DFT results

1. monoclinic MoNbTi2Se8 (Cm), biaxial ε∥ = +0.5%, (100) plane: PBEsol+DMFT maximum PM-phase persistent d-shell moment 0.429 Bohr magnetons, largest unscreened (instantaneous) d-shell local moment 1.840 Bohr magnetons, ratio of the quasiparticle effective mass to the band mass 1.243
2. CsMnFeO6 (P-31c): PBEsol+DMFT (remark: not the ground state) maximum PM-phase persistent d-shell moment 2.369 Bohr magnetons, largest unscreened (instantaneous) d-shell local moment 2.786 Bohr magnetons
3. tetragonal Fe4NbHf3 (P4/mmm): PBEsol+DMFT maximum PM-phase persistent d-shell moment 0.512 Bohr magnetons, largest unscreened (instantaneous) d-shell local moment 1.755 Bohr magnetons, ratio of the quasiparticle effective mass to the band mass 1.639
4. rhombohedral CoCsS2 (R3m), with the lattice vectors of CsIrS2: PBEsol+DMFT maximum PM-phase persistent d-shell moment 0.034 Bohr magnetons, largest unscreened (instantaneous) d-shell local moment 1.337 Bohr magnetons
5. tetragonal MnIrFe4Si2 (P-4m2): PBEsol+DMFT maximum PM-phase persistent d-shell moment 2.292 Bohr magnetons, largest unscreened (instantaneous) d-shell local moment 2.576 Bohr magnetons
6. FeCo3Al2 (P4/mmm), +1% uniaxial strain along [001]: PBEsol+DMFT maximum PM-phase persistent d-shell moment 2.517 Bohr magnetons, largest unscreened (instantaneous) d-shell local moment 2.744 Bohr magnetons
7. tetragonal TiLu3O (P4/mmm), with the lattice vectors of Gd3TiO: PBEsol+DMFT maximum PM-phase persistent d-shell moment 1.057 Bohr magnetons, largest unscreened (instantaneous) d-shell local moment 1.884 Bohr magnetons, ratio of the quasiparticle effective mass to the band mass 1.545
8. trigonal NiFe2 (P-3m1): PBEsol+DMFT maximum PM-phase persistent d-shell moment 2.283 Bohr magnetons, largest unscreened (instantaneous) d-shell local moment 2.597 Bohr magnetons
9. Mo2As2P (Amm2): PBEsol+DMFT maximum PM-phase persistent d-shell moment 0.079 Bohr magnetons, largest unscreened (instantaneous) d-shell local moment 1.740 Bohr magnetons, ratio of the quasiparticle effective mass to the band mass 1.086
10. trigonal NbZrHf2S8 (P3m1): PBEsol+DMFT maximum PM-phase persistent d-shell moment 0.262 Bohr magnetons, largest unscreened (instantaneous) d-shell local moment 1.690 Bohr magnetons, ratio of the quasiparticle effective mass to the band mass 1.191
11. tetragonal NiCo2Fe (I-4m2): PBEsol+DMFT maximum PM-phase persistent d-shell moment 1.955 Bohr magnetons, largest unscreened (instantaneous) d-shell local moment 2.439 Bohr magnetons
12. monoclinic PdGeSe4 (P2/m): PBEsol+DMFT maximum PM-phase persistent d-shell moment 0.036 Bohr magnetons, largest unscreened (instantaneous) d-shell local moment 0.961 Bohr magnetons, ratio of the quasiparticle effective mass to the band mass 1.012
13. orthorhombic Cu2MgO3 (Pmmn): PBEsol+DMFT maximum PM-phase persistent d-shell moment 0.854 Bohr magnetons, largest unscreened (instantaneous) d-shell local moment 0.937 Bohr magnetons
14. tetragonal Ni9Fe2Co (P4/mmm), with the lattice vectors of CoPd2Ni9: PBEsol+DMFT maximum PM-phase persistent d-shell moment 2.601 Bohr magnetons, largest unscreened (instantaneous) d-shell local moment 2.799 Bohr magnetons
15. L12 GaFe3 (Pm-3m), -0.75% [111] uniaxial strain: PBEsol+DMFT maximum PM-phase persistent d-shell moment 1.643 Bohr magnetons, largest unscreened (instantaneous) d-shell local moment 2.251 Bohr magnetons
16. monoclinic MoPO5 (C2/c), 2 GPa: PBEsol+DMFT maximum PM-phase persistent d-shell moment 0.733 Bohr magnetons, largest unscreened (instantaneous) d-shell local moment 1.676 Bohr magnetons, ratio of the quasiparticle effective mass to the band mass 1.876